Computed values

PBEsol predicts that a (100) slab of SnAg2Y2 in P4/mbm, no. 127 (15.2 Å film) has a calculated band gap of 0.00 eV.
HSE06 gives substitutional boron on the nitrogen site (site 3 of 5) in Mo4Ti4C3N5 in P3m1, no. 156 (20% B) a density of states within about 0.4 eV of the Fermi level of 0.452 states/eV per atom.
PBEsol gives a (110) slab of Y2Mg in P4/mmm, no. 123 (7.8 Å film) a density of states within about 0.2 eV of the Fermi level of 1.692 states/eV per atom.
r2SCAN+SOC gives a (100) slab of IrSrSi in P4/nmm, no. 129 (12.2 Å film) a density of states within about 0.2 eV of the Fermi level of 0.630 states/eV per atom.
r2SCAN gives a (100) slab of GeO2 (germanium dioxide) in Pnma, no. 62 (9.7 Å film) an ionization potential of 7.27 eV.
r2SCAN+D3(BJ)-ATM predicts that a (10-10) slab of BiCuCa in P-62m, no. 189 (12.4 Å film) has a density of states within about 0.2 eV of the Fermi level of 0.046 states/eV per atom.
PBEsol predicts that Zn2Pd5La2 in P4/mmm, no. 123 has a density of states within about 0.4 eV of the Fermi level of 0.428 states/eV per atom.
HSE06 predicts that the (100) surface of SrFe2NAs in Cmcm (3.9 Å film) has a density of states within about 0.2 eV of the Fermi level of 0.422 states/eV per atom.
r2SCAN gives substitutional bromine on the selenium site (next to 4 Hg) in Hg3BeSe2Te2 in Pmm2, no. 25 (1 in 8) a substitution energy of 0.14 eV.
HSE06 gives substitutional bromine on the selenium site in SnHf4C2Se in P-6m2, no. 187 (1 in 4) (remark: doubtful) a substitution energy of 1.64 eV.
PET-OMat-S (machine-learned potential) predicts that Zn3MgSe2Te2 in Cmm2, no. 35 has a shear modulus (Hill average) of 20.63 GPa, a Young's modulus (Hill average) of 53.68 GPa, a Poisson's ratio (Hill average) of 0.301, a longitudinal speed of sound in a polycrystal of 3.893 km/s, a transverse speed of sound in a polycrystal of 2.078 km/s and an elastic Debye temperature of 228.9 K.
PBEsol predicts that Ni6PdCo in Cmmm, no. 65 has a density of states within about 0.4 eV of the Fermi level of 1.383 states/eV per atom, a spin polarisation near the Fermi level of -65.28 % and a largest spin moment on one atom of 1.823 μB.
HSE06 gives the (100) surface of CdZn4O5 in I-4 (7.3 Å film) a calculated smallest direct gap of 2.293 eV.
r2SCAN predicts that the (110) surface of RbHgF2Br in P21/m (3.9 Å film) has a surface energy of 0.15 J/m2.
HISS gives a (100) slab of AuAgRb2H6 in I4/mmm, no. 139 (5.8 Å film) an electron affinity of 1.45 eV.
r2SCAN predicts that substitutional gold on the silver site in Zn3AgBa2 in Fmmm, no. 69 (1 in 4) has a substitution energy of -1.02 eV.
PET-OMAD-S+D3(BJ) (machine-learned potential) predicts that a sheet of ZrSe2Cl2 in C2/m (1 layer) has a cleavage energy of 0.48 J/m2.
r2SCAN predicts that AlGa2AsTe2S in Cm, no. 8 has a density of 4.628 g/cm³, a mean distance to the nearest neighbour of 2.396 Å, a lattice constant a of 13.27 Å, a lattice constant b of 4.087 Å, a lattice constant c of 7.081 Å and a β of the conventional cell of 98.84 °.
HSE06 predicts that a (100) slab of ordered In0.2Al0.8P in I-4, no. 82 (4.4 Å film) has a calculated band gap of 1.51 eV.
LDA predicts that NaBe4As3 in P4/mmm has a calculated gap between filled and empty levels of 0.118 eV.
r2SCAN+D3(BJ) predicts that a sheet of Hf2TaS5Te in Cm (1 layer) has a cleavage energy of 0.35 J/m2.
PET-MAD-S 1.6 (machine-learned potential) gives SrYF5 in C2/m a volume of 19.7 Å³/atom.
r2SCAN+rVV10 predicts that a 2D slab of ilmenite-type TiSnO3 (1 layer) has a cleavage energy of 0.25 J/m2.
rVV10 predicts that a 2D slab of ZnPSeS2 in C2/m, no. 12 (1 layer) has an ionization potential of 5.97 eV.